Computed values

chromium monocarbide [Cmcm] / SCAN+rVV10 / density of states within about 0.2 eV of the Fermi level 0.549 states/eV per atom / mean Fermi velocity 3.815 10⁵ m/s
Al2Ga3BAs6 [P3m1], -0.8% biaxial strain in the (0001) plane / GFN1-xTB (tight binding) (remark: without LO-TO splitting) / highest zone-center phonon 587 cm-1
MoW [Cmmm] / HSE06 / calculated band gap 0.00 eV
CuAu2SbSe4 [I-42m] / PBEsol / density of states within about 0.2 eV of the Fermi level 0.467 states/eV per atom
MgScPdIn [F-43m] / OFR2 / formation energy -0.55 eV/atom
K4SeS5 [Cm] / TM / volume 26.5 Å³/atom
CaCuO2 [P4/mmm], +3% biaxial strain in the (100) plane, other dimensions held / HSE06 / density of states within about 0.2 eV of the Fermi level 0.144 states/eV per atom / energy relative to the unstrained cell 16.42 meV/atom / mean in-plane stress, positive in tension 6.917 GPa
Pb4SSe2Te [P2/m], +0.8% biaxial strain in the (001) plane / BEEF-vdW / volume 31.8 Å³/atom